First-principles data

* a Si vacancy near the interface of SiO2 on Si0.5Ge0.5(001) strained to Si, 0.6 Å into the amorphous SiO2 from interface 1, at a site bonded to 1 Ge + 2 O + 1 Si: TASK (remark: one site in one model; one charge is only metastable; its rebonding leaves an atom further out short of a bond; not converged with the cell's size; the same calculation in HSE06 missed its lab check) 0/-1 trap level above the Si0.5Ge0.5 valence band edge -0.18 eV